Simulation summary

compound & symmetry & theory & G-modulus [GPa] & Young's modulus E [GPa] & transverse contraction ratio & mass density [g/cc] & hydrostatic bulk modulus [GPa] & elastic anisotropy (universal index) & experiment \\
\hline
Ga1 N2 Sc4 Sn1 & P-6m2 & r²SCAN & 81.7 & 199 & 0.22 & 5.04 & 118 & 0.01 & - \\
Ca5(PO4)3F & P63/m & r²SCAN & 44.7 & 116 & 0.30 & 3.21 & 93.6 & 0.22 & shear modulus 46.4 GPa (fluorapatite, mineral, ultrasonic), Young's modulus 120 GPa (apatite, powder, natural mineral, isotropic compact, extrapolated from high pressure to full density, ultrasonic wave propagation), Poisson's ratio 0.28 (apatite, powder, natural mineral, isotropic compact, extrapolated from high pressure to full density, ultrasonic wave propagation), density 3100 kg/m³ (apatite), bulk modulus 94 GPa (apatite, powder, natural mineral, isotropic compact, extrapolated from high pressure to full density, ultrasonic wave propagation) \\
Ni1 Ru1 Sc1 Zn1 & Pmmm & r²SCAN & 70.8 & 185 & 0.30 & 8.01 & 156 & 0.38 & - \\
Ba1 O1 Sn1 Te1 & Pnma & r2SCAN+rVV10 & 19.6 & 49.9 & 0.27 & 5.96 & 34.8 & 2.5 & - \\
Cu2MnSnTeSe3 & Cm & r2SCAN+rVV10 & 20.6 & 55.3 & 0.35 & 5.61 & 59.9 & 0.95 & - \\
O8 V3 Zn2 & R-3m & r2SCAN+U & 55.8 & 150 & 0.35 & 4.84 & 158 & 2.5 & - \\
YCuSbO & P4/nmm & r²SCAN & 35.5 & 93.0 & 0.31 & 6.46 & 80.7 & 0.33 & - \\
Nb2 W1 Zr1 & P4/mmm & r²SCAN & 21.8 & 62.6 & 0.43 & 10.3 & 157 & 11 & - \\